Relaxed structures from a DFT study of Ge on In's site at the P core of the 30° Shockley partial in InP (F-43m)

They can include metastable forms and reference structures, such as a clean host or a free molecule. Learned potentials proposed many of the starting structures, and made any amorphous part.

The defect in the dipole's cell (GeIn287P288, charge -1), relaxed in r2SCAN:
576
Lattice="22.3452 -20.4671 0.9988 21.172 20.4671 -0.9253 0 0 16.707" pbc="T T T"
P 13.009 9.774 -0.396
In 27.555 7.232 -0.254
P 27.523 9.788 -0.254
In 15.435 10.625 -0.268
In 29.916 10.675 -0.343
In 17.965 3.829 -0.15
P 17.895 6.383 -0.223
P 25.149 6.378 -0.192
In 20.314 7.228 -0.187
P 20.291 9.784 -0.202
In 22.706 10.637 -0.198
P 15.468 13.187 -0.242
P 22.716 13.193 -0.157
In 17.893 14.04 -0.164
In 25.127 14.053 -0.197
In 25.222 3.822 -0.133
P 17.966 16.597 -0.068
P 25.169 16.607 -0.109
In 15.699 0.441 0.043
In 22.938 0.415 0.022
In 20.392 17.466 -0.044
In 27.996 -2.984 0.235
P 13.266 -0.385 0.208
In 13.444 -2.975 0.287
P 30.532 -7.241 0.396
In 11.138 -6.409 0.44
P 11.087 -3.872 0.413
P 32.975 -3.747 0.372
In 32.95 -6.328 0.488
P 8.738 -7.251 0.618
In 6.401 -2.984 0.74
In 35.416 -2.93 0.855
P 6.609 -0.436 0.945
In 4.226 0.429 0.99
P 42.948 -0.443 1.129
In 40.56 0.426 1.184
P 35.617 -0.397 1.287
P 4.436 2.987 1.26
In 6.886 3.805 1.334
P 6.933 6.372 1.44
In 35.927 3.887 1.522
P 35.971 6.439 1.558
In 9.37 7.182 1.626
P 33.521 3.128 1.691
In 31.149 7.302 1.702
P 31.129 9.848 1.728
In 11.797 10.664 1.67
P 9.955 -0.478 1.823
P 11.907 2.744 1.788
P 14.228 6.334 1.775
P 28.766 6.392 1.828
P 16.65 9.767 1.829
In 26.322 10.645 1.841
In 14.3 3.766 1.872
In 28.829 3.831 1.889
P 21.529 6.378 1.907
In 16.654 7.204 1.855
In 23.942 7.23 1.896
P 23.913 9.786 1.887
In 19.072 10.626 1.885
P 19.097 13.187 1.925
P 26.323 13.201 1.881
In 21.515 14.047 1.939
P 31.262 -0.457 1.978
P 19.184 2.977 1.956
P 26.43 2.97 1.958
In 21.599 3.822 1.97
P 21.583 16.606 2.036
In 24.001 17.477 2.003
P 16.907 -0.426 2.136
P 24.174 -0.444 2.107
Ge 12.065 0.364 2.135
In 19.317 0.425 2.109
In 26.574 0.415 2.07
P 19.53 -17.48 2.305
In 21.941 -16.621 2.263
P 22.008 -14.061 2.343
P 19.584 -7.236 2.349
In 21.996 -6.394 2.337
P 21.928 -3.839 2.256
In 17.074 -2.979 2.273
In 24.342 -2.995 2.268
In 33.505 0.66 2.334
In 17.201 -13.187 2.398
In 24.426 -13.213 2.355
P 24.447 -10.653 2.378
P 17.201 -10.631 2.419
In 19.611 -9.793 2.375
In 26.871 -9.816 2.426
P 26.858 -7.255 2.388
In 14.732 -6.383 2.424
P 14.673 -3.824 2.359
P 29.233 -3.846 2.357
In 31.651 -2.955 2.395
In 12.361 -9.767 2.541
In 29.281 -6.405 2.464
In 9.953 -2.928 2.521
P 31.734 -10.704 2.57
P 12.324 -7.208 2.552
P 34.165 -7.226 2.605
In 7.552 -6.396 2.723
In 36.599 -6.402 2.833
P 7.583 -3.849 2.802
P 36.659 -3.842 2.925
In 39.108 -3.01 3.026
P 3.03 -0.43 3.086
In 7.928 0.44 3.051
In 0.63 0.43 3.158
P 39.366 -0.461 3.252
In 36.977 0.371 3.359
P 8.115 2.971 3.457
P 37.1 2.956 3.573
P 10.6 6.272 3.73
In 34.77 7.288 3.653
In 10.581 3.679 3.784
In 32.38 3.992 3.806
P 32.345 6.521 3.794
In 13.003 7.202 3.843
P 13.01 9.777 3.778
In 29.927 10.671 3.833
In 27.559 7.243 3.918
P 27.527 9.798 3.921
In 15.434 10.632 3.906
P 15.46 13.196 3.933
P 15.544 2.976 3.993
P 30.037 2.968 3.964
In 17.967 3.823 4.035
In 25.22 3.823 4.038
P 17.891 6.377 3.957
P 25.155 6.38 3.981
In 20.311 7.225 3.989
P 20.29 9.782 3.974
In 22.706 10.637 3.978
P 22.719 13.195 4.019
In 17.887 14.042 4.014
In 25.131 14.057 3.984
In 30.122 0.387 4.105
P 22.816 2.969 4.065
P 17.953 16.6 4.119
P 25.188 16.615 4.075
In 20.378 17.469 4.132
P 27.733 -0.456 4.195
P 13.168 -0.361 4.199
P 20.563 -0.437 4.184
In 15.644 0.432 4.187
In 22.962 0.416 4.18
P 23.144 -17.476 4.346
In 20.709 -2.989 4.332
In 18.319 -16.628 4.402
In 25.571 -16.625 4.351
P 25.636 -14.063 4.445
In 20.8 -13.211 4.436
P 23.21 -7.246 4.433
In 18.37 -6.39 4.433
P 25.566 -3.852 4.376
P 18.305 -3.835 4.353
In 13.437 -2.954 4.415
In 27.985 -2.999 4.419
P 18.391 -14.064 4.473
In 28.063 -13.222 4.516
P 28.095 -10.656 4.528
P 20.815 -10.65 4.461
In 15.995 -9.787 4.514
In 23.231 -9.804 4.462
P 15.965 -7.234 4.491
In 25.631 -6.409 4.465
P 32.988 -3.735 4.545
P 13.591 -10.633 4.593
In 30.524 -9.811 4.637
P 30.535 -7.234 4.572
In 11.116 -6.345 4.654
In 32.953 -6.32 4.663
P 11.047 -3.765 4.681
P 8.735 -7.247 4.802
In 6.431 -2.993 4.928
In 35.454 -2.973 5.024
P 6.685 -0.435 5.12
In 33.587 0.655 5.132
In 4.266 0.43 5.177
P 42.908 -0.438 5.292
In 40.512 0.428 5.375
P 4.439 2.988 5.442
P 35.83 -0.473 5.488
In 6.874 3.833 5.533
P 6.932 6.391 5.618
In 35.951 3.896 5.673
P 35.977 6.445 5.725
In 9.376 7.18 5.793
In 11.797 10.666 5.845
P 33.564 3.106 5.863
In 31.141 7.302 5.902
P 31.129 9.844 5.912
P 11.841 2.896 5.955
In 28.817 3.832 6.031
P 14.234 6.358 5.956
P 28.759 6.391 6.001
In 16.66 7.216 6.033
P 16.652 9.777 6.003
In 26.314 10.626 6.02
P 19.197 2.976 6.132
P 26.421 2.968 6.131
In 14.276 3.794 6.051
In 21.608 3.821 6.147
P 21.53 6.376 6.081
In 23.942 7.223 6.069
P 23.906 9.778 6.063
In 19.075 10.628 6.06
P 19.098 13.186 6.098
P 26.301 13.178 6.065
In 21.514 14.047 6.114
P 16.948 -0.434 6.24
P 31.465 -0.385 6.183
In 19.348 0.424 6.248
P 21.575 16.605 6.205
In 23.989 17.479 6.177
P 24.147 -0.449 6.289
In 26.538 0.413 6.267
In 21.932 -16.62 6.439
P 21.923 -3.84 6.433
In 17.092 -2.985 6.43
In 24.336 -2.999 6.446
P 19.518 -17.478 6.481
P 22.005 -14.059 6.52
In 24.423 -13.208 6.532
P 19.581 -7.235 6.525
In 21.993 -6.395 6.514
P 14.695 -3.828 6.478
P 29.258 -3.822 6.532
In 12.056 0.397 6.499
In 17.207 -13.185 6.571
P 17.202 -10.631 6.596
P 24.448 -10.647 6.555
In 19.611 -9.791 6.551
In 26.873 -9.808 6.609
P 26.867 -7.244 6.567
In 14.749 -6.39 6.574
In 29.292 -6.387 6.64
In 31.68 -2.91 6.572
P 31.736 -10.705 6.741
In 12.378 -9.823 6.689
P 12.362 -7.278 6.673
P 34.162 -7.225 6.78
In 7.531 -6.442 6.915
In 9.921 -3.1 6.912
In 36.596 -6.405 7.02
P 7.522 -3.9 7.019
P 36.645 -3.847 7.13
In 39.085 -2.993 7.209
P 3 -0.427 7.234
In 0.609 0.434 7.303
In 7.653 0.434 7.34
P 39.304 -0.439 7.455
In 36.915 0.457 7.604
P 8.088 2.958 7.634
P 9.925 -0.635 7.757
P 37.096 3.013 7.761
In 34.766 7.266 7.831
P 10.579 6.313 7.924
In 10.559 3.73 7.985
In 32.363 3.901 7.955
P 32.353 6.453 7.96
In 12.997 7.212 8.022
P 13.007 9.786 7.955
In 29.912 10.648 8.016
P 29.997 2.996 8.13
P 17.9 6.389 8.132
In 27.553 7.221 8.099
P 27.517 9.775 8.1
In 15.435 10.629 8.084
P 15.465 13.19 8.109
In 30.171 0.448 8.213
P 15.561 2.975 8.152
P 22.819 2.967 8.245
In 17.973 3.836 8.203
In 25.224 3.819 8.219
P 25.147 6.373 8.159
In 20.319 7.229 8.165
P 20.289 9.784 8.152
In 22.703 10.633 8.156
P 22.704 13.188 8.199
In 17.889 14.041 8.187
In 25.113 14.043 8.166
P 27.776 -0.44 8.345
P 17.955 16.598 8.281
P 25.137 16.595 8.257
In 20.378 17.469 8.305
P 13.511 -0.486 8.411
P 20.544 -0.433 8.365
In 15.848 0.437 8.357
In 22.946 0.413 8.365
P 23.136 -17.474 8.52
In 25.562 -16.619 8.531
P 18.3 -3.833 8.529
In 20.704 -2.985 8.509
In 18.328 -16.613 8.585
P 25.635 -14.059 8.619
In 20.8 -13.202 8.614
P 20.815 -10.642 8.64
In 23.231 -9.799 8.641
P 23.211 -7.239 8.611
In 18.364 -6.39 8.611
In 25.633 -6.401 8.642
P 25.572 -3.842 8.552
In 13.54 -3.041 8.609
In 27.993 -2.986 8.59
P 18.39 -14.05 8.654
In 28.067 -13.229 8.708
P 28.095 -10.662 8.709
In 15.986 -9.791 8.689
P 15.958 -7.233 8.665
P 30.532 -7.238 8.749
P 32.976 -3.744 8.725
P 13.585 -10.651 8.774
In 30.523 -9.815 8.811
In 11.179 -6.571 8.814
In 32.951 -6.325 8.84
P 11.226 -4.061 8.826
P 8.739 -7.281 8.981
In 6.359 -2.992 9.128
In 35.417 -2.927 9.206
P 6.428 -0.444 9.365
In 4.087 0.452 9.392
P 42.925 -0.439 9.457
In 40.542 0.43 9.523
P 35.621 -0.394 9.638
P 4.411 2.996 9.629
In 6.874 3.794 9.731
P 6.929 6.364 9.809
In 35.926 3.888 9.876
P 35.968 6.44 9.914
P 9.995 -0.657 10.009
P 33.521 3.127 10.045
In 9.362 7.196 9.989
In 11.796 10.669 10.025
P 11.902 2.905 10.095
P 14.25 6.38 10.125
In 31.145 7.282 10.057
P 31.132 9.824 10.084
In 14.305 3.821 10.21
In 28.826 3.822 10.244
P 28.762 6.381 10.183
In 16.672 7.229 10.21
In 23.944 7.227 10.249
P 16.656 9.787 10.182
P 23.91 9.782 10.24
In 19.076 10.633 10.239
In 26.319 10.633 10.195
P 26.316 13.186 10.236
P 31.262 -0.457 10.333
P 19.197 2.98 10.306
P 26.426 2.965 10.314
In 21.606 3.827 10.322
P 21.533 6.381 10.259
P 19.09 13.19 10.278
In 21.505 14.045 10.295
In 26.566 0.41 10.427
P 21.551 16.6 10.389
In 23.961 17.471 10.363
P 16.989 -0.431 10.481
P 24.161 -0.443 10.465
In 12.271 0.381 10.471
In 19.374 0.43 10.461
In 21.931 -16.615 10.617
P 21.919 -3.834 10.613
In 17.112 -2.984 10.624
In 24.335 -2.995 10.623
P 19.521 -17.478 10.658
P 22.004 -14.056 10.696
In 24.423 -13.209 10.71
P 24.445 -10.649 10.732
In 19.605 -9.787 10.73
P 26.857 -7.254 10.745
P 19.575 -7.23 10.706
In 21.989 -6.39 10.692
P 14.73 -3.858 10.709
P 29.232 -3.848 10.712
In 31.651 -2.956 10.75
In 33.508 0.659 10.688
In 17.197 -13.182 10.753
P 17.193 -10.624 10.778
In 26.871 -9.815 10.789
In 14.761 -6.411 10.772
In 29.282 -6.407 10.82
In 9.992 -3.119 10.843
P 31.73 -10.693 10.925
In 12.387 -9.858 10.894
P 12.386 -7.325 10.904
P 34.164 -7.221 10.958
In 7.545 -6.417 11.085
In 36.598 -6.399 11.186
P 7.57 -3.872 11.164
P 36.657 -3.84 11.278
In 39.104 -3.007 11.38
In 7.885 0.334 11.387
P 2.904 -0.438 11.452
In 0.539 0.44 11.514
P 39.367 -0.458 11.605
In 36.977 0.373 11.713
P 8.159 2.887 11.793
P 37.095 2.959 11.93
In 34.774 7.276 12.023
In 10.606 3.708 12.135
P 10.593 6.299 12.092
P 13.01 9.787 12.132
In 32.38 3.988 12.162
P 32.345 6.516 12.152
In 13.003 7.213 12.194
In 29.924 10.656 12.184
P 15.554 2.979 12.324
P 30.036 2.966 12.32
P 17.901 6.385 12.308
P 25.152 6.376 12.336
In 20.318 7.228 12.343
In 27.557 7.235 12.273
P 20.292 9.784 12.328
P 27.524 9.788 12.275
In 15.434 10.638 12.261
In 22.706 10.635 12.332
P 15.457 13.201 12.288
In 25.123 14.05 12.335
P 22.814 2.969 12.421
In 17.968 3.83 12.378
In 25.217 3.82 12.394
P 22.713 13.19 12.372
In 17.884 14.044 12.371
P 25.167 16.602 12.417
In 15.75 0.43 12.538
In 22.956 0.416 12.547
In 30.12 0.385 12.46
P 17.944 16.602 12.475
In 20.367 17.469 12.493
P 27.729 -0.457 12.55
P 13.377 -0.444 12.633
P 20.555 -0.431 12.572
P 23.123 -17.471 12.702
In 25.551 -16.613 12.718
P 18.303 -3.828 12.729
P 25.56 -3.849 12.731
In 20.708 -2.983 12.697
In 18.314 -16.624 12.757
P 18.386 -14.059 12.829
P 25.63 -14.054 12.802
In 20.796 -13.207 12.791
P 20.81 -10.645 12.816
In 23.226 -9.802 12.817
P 23.205 -7.243 12.788
In 18.367 -6.383 12.798
In 25.626 -6.406 12.82
In 13.493 -2.998 12.774
In 27.982 -3 12.774
In 28.067 -13.236 12.89
P 28.096 -10.667 12.888
In 15.992 -9.779 12.881
P 15.961 -7.223 12.873
P 30.535 -7.238 12.93
P 32.988 -3.736 12.9
P 13.597 -10.648 12.98
In 30.524 -9.816 13
In 11.157 -6.449 12.969
In 32.953 -6.321 13.019
P 11.139 -3.915 12.954
P 8.747 -7.268 13.149
In 6.396 -2.966 13.278
In 35.455 -2.973 13.38
P 6.535 -0.424 13.446
In 4.171 0.43 13.506
In 33.591 0.653 13.488
P 42.884 -0.438 13.674
In 40.494 0.427 13.742
P 35.835 -0.474 13.845
P 4.432 2.982 13.789
In 6.905 3.749 13.877
In 35.951 3.897 14.036
P 6.941 6.331 13.973
P 35.977 6.446 14.098
P 9.797 -0.589 14.177
P 33.564 3.104 14.22
In 9.373 7.16 14.166
In 11.795 10.659 14.203
P 11.899 2.907 14.28
P 14.249 6.377 14.301
In 31.142 7.306 14.258
P 31.13 9.848 14.269
In 14.296 3.816 14.383
In 28.816 3.833 14.386
P 21.53 6.377 14.438
P 28.76 6.393 14.357
In 16.67 7.228 14.382
In 23.942 7.225 14.425
P 16.658 9.786 14.356
P 23.91 9.78 14.417
In 19.079 10.633 14.414
In 26.318 10.634 14.372
P 26.314 13.185 14.41
P 31.466 -0.386 14.536
P 19.189 2.977 14.485
P 26.42 2.969 14.486
In 21.602 3.821 14.501
P 19.1 13.19 14.452
In 21.517 14.049 14.468
In 23.994 17.477 14.524
In 19.325 0.426 14.643
In 26.536 0.414 14.624
P 21.578 16.605 14.559
P 16.917 -0.421 14.67
P 24.145 -0.447 14.653
In 12.033 0.362 14.694
P 19.51 -17.478 14.836
In 21.922 -16.617 14.797
P 21.92 -3.838 14.797
In 17.079 -2.974 14.806
In 24.334 -2.997 14.805
P 22.001 -14.057 14.874
In 17.205 -13.182 14.93
In 24.419 -13.206 14.889
P 24.447 -10.646 14.908
In 19.609 -9.788 14.91
P 19.578 -7.232 14.889
P 26.867 -7.244 14.919
In 21.99 -6.393 14.873
P 14.676 -3.8 14.901
P 29.258 -3.823 14.885
In 31.68 -2.911 14.926
P 17.2 -10.626 14.961
In 26.872 -9.808 14.962
In 14.737 -6.364 14.959
In 29.292 -6.387 14.995
In 9.927 -2.956 15.027
P 31.734 -10.72 15.105
In 12.375 -9.805 15.068
P 12.355 -7.259 15.063
P 34.161 -7.23 15.137
In 7.542 -6.412 15.249
P 7.556 -3.877 15.333
In 36.594 -6.407 15.378
P 36.645 -3.849 15.487
In 39.085 -2.995 15.57
P 2.996 -0.432 15.606
In 7.927 0.332 15.59
In 0.611 0.433 15.678
P 39.306 -0.443 15.828
In 36.916 0.452 15.966
P 8.128 2.895 15.993
P 37.098 3.008 16.119
In 34.762 7.287 16.197
In 10.576 3.665 16.303
In 32.365 3.907 16.31
P 10.598 6.265 16.291
P 32.354 6.461 16.317
In 13.001 7.197 16.372
P 15.547 2.981 16.501
P 29.999 3 16.485
In 30.175 0.452 16.565
P 22.816 2.969 16.6
P 20.534 -0.433 16.743
P 27.782 -0.438 16.697
P 23.14 -17.474 16.87
In 18.329 -16.616 16.942
In 25.569 -16.623 16.877
P 18.289 -3.829 16.9
P 25.576 -3.842 16.905
In 20.696 -2.986 16.872
P 18.393 -14.055 17.008
P 25.635 -14.062 16.972
In 20.802 -13.205 16.971
In 28.07 -13.24 17.042
P 20.819 -10.645 16.993
In 23.233 -9.8 16.994
P 15.949 -7.222 17.039
P 23.215 -7.242 16.964
In 18.359 -6.386 16.974
In 25.635 -6.4 16.994
P 28.096 -10.67 17.055
In 15.982 -9.78 17.052
P 13.577 -10.624 17.155
In 30.523 -9.818 17.167
